DFT results

AlB4N5 (space group I-4), +3% biaxial strain in the (001) plane
functional: TM
energy relative to the unstrained structure: 22.82 meV per atom
mean in-plane stress (negative in compression): 17.88 GPa

ThCs2Cl4Br2 (space group C2/m, #12)
functional: r²SCAN
remark: doubtful
harmonic mean of the directional hole effective masses: 2.843 m_0

SnZn4SiO8 (space group I-4, #82)
functional: HSE
formation energy from the elements: -1.8 eV/atom

ZnAu4Li3 (space group P4/mmm, #123)
functional: rSCAN
remark: doubtful: it includes the strain energy of another functional's geometry
formation energy from the elements: -0.5 eV/atom

Fe3V (space group Pm-3m, #221)
functional: GGA-PBEsol
remark: doubtful
near-Fermi-level density of states (DOS, window half-width ≈ 0.2 eV): 0.949 states/eV per atom
Fermi velocity averaged over the Fermi surface: 3.677 10⁵ m/s
spin polarisation near the Fermi level: -35.03 %
Hill shear modulus: 110.1 GPa
VRH-averaged elastic modulus E: 287.4 GPa
stiffness matrix element C11: 321.1 GPa

Bi4O4TeSe (space group Cmmm, #65)
functional: rMS-RPBEl
cell volume per atom: 20 Å^3/atom

Cu2Rh4WMo (space group Cmmm, #65)
functional: HSE
calculated VBM–CBM gap: 0.0 eV

Ga5N4Sb (space group I-4m2, #119)
functional: MACE-MPA-0 (machine-learned potential)
remark: doubtful: it relaxed to a cell whose proportions differ from the given one's by over 8%
lowest optical-branch frequency at the BZ center (negative for an imaginary mode): 39.94 1/cm

Zn2MgSe3 (space group Cmc21, #36)
functional: r²SCAN+D3(BJ)
calculated E_g^dir: 2.415 eV

ScInCs2S4 (space group P-3m1, #164)
functional: r²SCAN0
calculated VBM–CBM gap: 3.9 eV

AgPS (space group Pnma, #62)
functional: GGA-PBEsol
Debye temperature Θ_D from the average sound velocity: 258.5 K

WNa2OCl5 (space group I4mm, #107)
functional: GGA-PBEsol
cell volume per atom: 25 Å^3/atom

Ti3Hf2N4 (space group P-3m1, #164)
functional: GGA-PBEsol
lowest optical-branch frequency at the BZ center (negative for an imaginary mode): 72.75 1/cm
phonon-limited basal-plane resistivity at room temperature: 51.33 uOhm cm
c-axis electron-phonon resistivity at room temperature: 30.72 uOhm cm
λ_e-ph: 0.502
electron mean free path (EMFP) at room temperature: 3.590 nm

In4N2PSb (space group P3m1, #156), under biaxial strain of -3% in the (0001) plane, other dimensions fixed
functional: r²SCAN
mean distance to the closest neighbouring atom: 2.310 angstrom
d_min(In–first shell): 2.152 angstrom

TiZr2N (space group P63/mmc, #194)
functional: PET-OMAD-S (machine-learned potential)
bulk elastic modulus: 125 GPa

Au2RbCs3HCl (space group Pm, #6)
functional: PET-OMat-S (machine-learned potential)
bulk elastic modulus: 9 GPa